Q: What does UppASD give for rock-salt EuS in Fm-3m (low: 30, high: 60, field: 5)?
A: The temperature-averaged magnetocaloric entropy change (30–60 K, 0–5 T) is 19.1 J/(kg K), the maximum magnetic entropy change for a field change of 5 T is 24.9 J/(kg K) and the T_C (Monte Carlo) is 41 K.
When it is measured, the Curie temperature is 16 K (specific heat peak).